First-principles data

- amorphous SiO₂ with a surface OH density of 4.1 nm⁻², band of the antisymmetric Si-O stretch of O bonded to two Si (the higher in wavenumber of 2 such; one mode per cell) at the reacting site after the step O-H* + O-SiH3* → (O)2SiH2* + H2 (earlier: SiH3(NiPr2) binds at O-H and loses NiPr2 as HNiPr2), cell area 1.5 nm²: PBEsol (remark: one small patch, and a learned potential made the glass; the product may have lower forms) mean length of the stretching bonds 1.639 Å
- otherwise H-terminated Si(110), band of the Si-H stretch of SiH bonded to three Si (3 modes per cell) at the reacting site after the step PH3(g) → PH2* + H* (at two bonded surface atoms (bare Si and bare Si)), cell area 1.3 nm²: rev-vdW-DF2 (remark: the product may have lower forms) mean length of the stretching bonds 1.506 Å
- hydroxylated m-HfO₂(1̄11) with 2.3 terminal and 2.3 bridging OH groups per nm², band of the antisymmetric C-H stretch of CH3 bonded to N (the higher in wavenumber of 2 such; 2 modes per cell) at the reacting site after the step O-H* + SiMe2(NMe2)2 → O-SiMe2(NMe2)* + HNMe2, cell area 1.3 nm²: PBEsol (remark: the product may have lower forms) mean length of the stretching bonds 1.101 Å
- hydroxylated α-Al₂O₃(0001) (15.3 bridging OH/nm²), band of the Si-O stretch of O bonded to two Al and Si (mixed with the skeletal bend at Si bonded to two C, N and O; one mode per cell) at the reacting site after the step O-H* + SiMe2(NMe2)2 → O-SiMe2(NMe2)* + HNMe2, cell area 1.4 nm²: rev-vdW-DF2 (remark: the product may have lower forms) mean length of the stretching bonds 1.657 Å
- germanium (100)-(2×1) surface with one OH group and one hydrogen atom per dimer and the groups lined up on one side of the row, band of the Hf-N stretch of N bonded to two C and Hf (mixed with the skeletal bend at CH2 bonded to C and N; the 3rd highest in wavenumber of 3 such; one mode per cell) at the reacting site after the step O-H* + Hf(NEtMe)4 → O-Hf(NEtMe)3* + HNEtMe, cell area 1.3 nm²: rev-vdW-DF2 (remark: the product may have lower forms) mean length of the stretching bonds 2.095 Å
- bare (0001) facet of β-phase Si₃N₄, band of the N-C stretch of CH2 bonded to C and N (mixed with the rock of CH3 bonded to C; the 3rd highest in wavenumber of 3 such; one mode per cell) at the reacting site after the step Hf(NEtMe)4 → Hf(NEtMe)3* + NEtMe*, cell area 1.5 nm²: r2SCAN+rVV10 (remark: the product may have lower forms) mean length of the stretching bonds 1.510 Å, Cartesian force constant between the bond's two atoms (along the bond) 13.2 eV/Å², share of the named motion in the band 29 %
- bare Ru(0001), band of the B-F stretch of F bonded to B (one mode per cell) at the reacting site before the step F* + BF2* → BF3 (earlier: BF3 dissociates at its bond to F), 1.0 nm² cell: rev-vdW-DF2 mean length of the stretching bonds 1.330 Å
- H/4H-SiC(0001) (1 ML, Si on-top sites), band of the symmetric Mo-O stretch of O bonded to Mo (one mode per cell) at the reacting site after the step Si-H* + MoO2Cl2 → Si-MoO2Cl* + HCl, cell area 1.0 nm²: PBEsol (remark: the product may have lower forms) mean length of the stretching bonds 1.683 Å